Calculations on SrLaO₄ in C2/m, monoclinic with r2SCAN meta-GGA yield an E_f of -2.49 eV atom⁻¹.
Calculations on the (001) facet of lanthanum sesquiselenide (La₂Se₃) in P2₁/m, monoclinic (8.4 Å thick layer) with GGA-PBEsol yield a γ_surf of 0.87 J/m^2.
Calculations on an Au substitutional on Ni (next to 4 Mo and 8 Pt) in MoPt₄Ni₃ in C2/m, monoclinic (1 out of 12) with r2SCAN+rVV10 yield a near-Fermi-level density of states (DOS, window half-width ≈ 0.4 eV) of 1.004 states/eV per atom, a spin polarization near the Fermi level of -26.83 %, a total spin moment ms of the cell of 13.57 μB and a maximum local spin moment of 1.072 μB.
With DFT-LDA, we obtain for a (101)-oriented CaTaGe surface in P4/nmm, tetragonal (3.6 Å thick layer) (remark: doubtful: it includes the strain energy of another functional's geometry) a γ_surf of 1.78 J/m^2.
With GGA-PBEsol, we obtain for YMnSiN in P4/nmm, tetragonal a calculated VBM–CBM gap of 0.00 eV.
Calculations on NiAl₂Ru₂ in P4/m, tetragonal with MS-PBEl yield a volume of 12.8 Å³ per atom.
Calculations on a (001)-oriented SrPb₂F₆ surface in Immm, orthorhombic (18.6 Å thick layer) with r2SCAN+rVV10+SOC yield a γ_surf of 0.42 J/m^2.
Calculations on a neutral Rb vacancy in Rb2NiF4 in I4/mmm (28-atom cell) with HSE06 hybrid DFT (remark: doubtful: the run may have ended in a false, metastable or unconverged electronic or spin state) yield a calculated largest gap near EF of 3.864 eV, a calculated energy separation between the highest filled and lowest empty states of 0.337 eV and a maximum local spin moment of 2.253 μB.
With MS1, we obtain for a (112̄0)-oriented Mg₂Zn₃S₃Te₂ surface in R3m, rhombohedral (4.1 Å thick layer) an ionization energy of 6.09 eV.
Calculations on La7Bi3N2 in Cmmm with PET-MAD-S 1.6 (machine-learned potential) yield a volume of 27.7 Å³ per atom.
With DFT-LDA, we obtain for Se substituting for Te (site 2 of 4) in W3VS4Te4 in P3m1 (1 in 16) a near-Fermi-level density of states (DOS, window half-width ≈ 0.4 eV) of 0.261 states/eV per atom, a spin polarization near the Fermi level of -11.30 %, a total spin moment ms of the cell of 3.396 μB and a maximum local spin moment of 0.663 μB.
With r2SCAN-L, we obtain for a W substitutional on Ti in HfGa2-type TiAl₂ (1 out of 8) (remark: doubtful: it includes the strain energy of another functional's geometry) a substitutional energy of 1.31 eV.